ordered MgZr0.5Ti0.5O3 (space group P4mm, #99), vanadium replacing titanium, 1 in 4 by DD-RSH-CAM (remark: doubtful) → computed largest E_g near the Fermi energy 7.365 eV
(11-20) CsAcTe2 surface (space group R-3m, #166), 4.8 Å film by DFT (PBEsol) → computed band-gap energy 2.34 eV